Calculated properties

Compound & Case & Theory & Remark & Result \\
\hline
amorphous InGaZnO4 of low density (4.75 g/cm³) & Ga atom (bonded to 4 O; 3.67 Å from the defect) (the lower in coupling of 2 such) at an O vacancy holding one H (charge +1; as H on metal; the missing O was bonded to 2 In, 1 Ga and 1 Zn; nearest metals Ga at 2.0 Å, In at 2.0 Å, In at 2.5 Å, Zn at 2.8 Å and Zn at 3.5 Å) & r2SCAN meta-GGA & such values missed their lab check; a learned potential made the glass & gallium-71 quadrupolar coupling C_Q -20.3 MHz; electric-field-gradient (EFG) asymmetry η 0.88 \\
amorphous In-Ga oxide (In:Ga = 1:5) & Ga atom (bonded to 4 O; 3.99 Å from the defect) at interstitial H (charge -1; as a hydroxyl; nearest metals Ga at 2.6 Å, Ga at 2.6 Å, In at 2.8 Å, Ga at 3.1 Å and Ga at 3.1 Å) & LAK on r2SCAN geometries & such values missed their lab check; a learned potential made the glass; metals trap two of the electrons, and in HSE06 such forms are almost never as stable as charge +1 & gallium-71 quadrupolar coupling C_Q 16.3 MHz \\
amorphous In-Ga-Zn oxide (In:Ga:Zn = 2:3:1) & Ga atom (bonded to 4 O; 3.59 Å from the defect) at an O vacancy (charge 0; the missing O was bonded to 1 In and 2 Ga; nearest metals Ga at 1.5 Å, Ga at 1.5 Å, In at 2.3 Å, Ga at 2.7 Å and Ga at 3.5 Å) & HSE06 on r2SCAN geometries & such values missed their lab check; a learned potential made the glass & gallium-71 quadrupolar coupling C_Q 18.8 MHz \\
amorphous Ga-Zn oxide (Ga:Zn = 1:2) & Ga atom (bonded to 4 O; 3.02 Å from the defect) at interstitial H (charge -1; as H on metal; nearest metals Zn at 1.6 Å, Zn at 1.7 Å, Zn at 2.9 Å, Ga at 3.0 Å and Zn at 3.2 Å) & r2SCAN meta-GGA & such values missed their lab check; a learned potential made the glass; usually not the lowest form at this charge & gallium-71 quadrupolar coupling C_Q -23.2 MHz; electric-field-gradient (EFG) asymmetry η 0.54 \\
amorphous Ga2O3 & Ga atom (bonded to 5 O; 3.71 Å from the defect) at interstitial H (charge -1; as H on metal; nearest metals Ga at 1.5 Å, Ga at 3.0 Å, Ga at 3.1 Å, Ga at 3.1 Å and Ga at 3.2 Å) & HSE06 on r2SCAN geometries & such values missed their lab check; a learned potential made the glass; usually not the lowest form at this charge & gallium-71 quadrupolar coupling C_Q 14.3 MHz \\
amorphous In-Ga-Zn oxide (In:Ga:Zn = 1:4:1) & Ga atom (bonded to 5 O; to 4 O without the defect; 3.82 Å from the defect) at an O vacancy holding one H (charge -1; as H on metal; the missing O was bonded to 1 In and 2 Ga; nearest metals Ga at 1.4 Å, In at 1.9 Å, Ga at 2.1 Å, In at 3.4 Å and Ga at 3.5 Å) & LAK on r2SCAN geometries & such values missed their lab check; a learned potential made the glass; metals trap two of the electrons, and in HSE06 such forms are almost never as stable as charge +1; the sign means little, as η is near 1 & gallium-71 quadrupolar coupling C_Q -10.7 MHz \\
amorphous In-Ga-Zn oxide (In:Ga:Zn = 1:3:2) & Ga atom (bonded to 4 O at 1.82 to 1.89 Å) (the 2nd highest in coupling of 3 such), defect-free, quenched sample 1 & r2SCAN with semicore states & such values missed their lab check; a learned potential made the glass & gallium-71 quadrupolar coupling C_Q 21.3 MHz \\
a-In–Ga–Zn–O with cation ratio In:Ga:Zn = 2:2:1 & Ga atom (bonded to 4 O at 1.79 to 1.88 Å), defect-free, quenched sample 3 & r2SCAN meta-GGA & such values missed their lab check; a learned potential made the glass & gallium-71 quadrupolar coupling C_Q -24.4 MHz; electric-field-gradient (EFG) asymmetry η 0.60 \\
indium gallium oxide (amorphous, 1 In per 2 Ga) & Ga atom (neighbours O at 1.80, 1.84, 1.99 and 2.05 Å; H at 1.68 Å; nearest metal Ga at 2.79 Å; 1.68 Å from the defect) at an O vacancy holding one H (charge -1; as H on metal; the missing O was bonded to 4 Ga; nearest metals Ga at 1.7 Å, Ga at 2.0 Å, Ga at 2.2 Å, Ga at 2.2 Å and Ga at 3.3 Å) & r2SCAN meta-GGA & such values missed their lab check; a learned potential made the glass; it may ionize in a larger cell; metals trap two of the electrons, and in HSE06 such forms are almost never as stable as charge +1 & gallium-71 quadrupolar coupling C_Q -23.4 MHz; electric-field-gradient (EFG) asymmetry η 0.33 \\
amorphous In-Ga-Zn oxide (In:Ga:Zn = 3:1:2) & Ga atom (bonded to 4 O; 3.25 Å from the defect) at an O vacancy (charge +2; the missing O was bonded to 1 In, 1 Ga and 2 Zn; nearest metals Zn at 2.3 Å, In at 2.7 Å, Zn at 2.7 Å, Ga at 2.9 Å and Ga at 3.3 Å) & HSE06 on r2SCAN geometries & such values missed their lab check; a learned potential made the glass & gallium-71 quadrupolar coupling C_Q 12.2 MHz \\
a-In–Ga–Zn–O with cation ratio In:Ga:Zn = 1:2:1 & Ga atom (bonded to 4 O; to 5 O without the defect; 2.31 Å from the defect) at an O vacancy holding one H (charge +1; as H on metal; the missing O was bonded to 3 Ga; nearest metals Ga at 1.9 Å, Ga at 2.3 Å, Ga at 2.3 Å, Zn at 2.5 Å and Ga at 3.4 Å) & r2SCAN meta-GGA & such values missed their lab check; a learned potential made the glass & gallium-71 quadrupolar coupling C_Q -20.5 MHz; electric-field-gradient (EFG) asymmetry η 0.66 \\
a-In–Ga–Zn–O with cation ratio In:Ga:Zn = 2:1:1 & Ga atom (bonded to 5 O; 3.80 Å from the defect) at interstitial H (charge -1; as a hydroxyl; nearest metals Ga at 2.4 Å, In at 2.7 Å, In at 2.9 Å, Zn at 2.9 Å and In at 3.1 Å) & r2SCAN meta-GGA & such values missed their lab check; a learned potential made the glass; the structure isn't a minimum in HSE06; it may ionize in a larger cell; metals trap two of the electrons, and in HSE06 such forms are almost never as stable as charge +1; includes a lasting rearrangement of the glass & gallium-71 quadrupolar coupling C_Q 22.6 MHz; electric-field-gradient (EFG) asymmetry η 0.59 \\
gallium zinc oxide (amorphous, 5 Ga per 1 Zn) & Ga atom (bonded to 4 O; 3.33 Å from the defect) at interstitial H (charge -1; as H on metal; nearest metals Ga at 1.6 Å, Ga at 2.1 Å, Ga at 3.0 Å, Ga at 3.1 Å and Zn at 3.3 Å) & r2SCAN meta-GGA & such values missed their lab check; a learned potential made the glass; usually not the lowest form at this charge; includes a lasting rearrangement of the glass & gallium-71 quadrupolar coupling C_Q -15.4 MHz; electric-field-gradient (EFG) asymmetry η 0.32 \\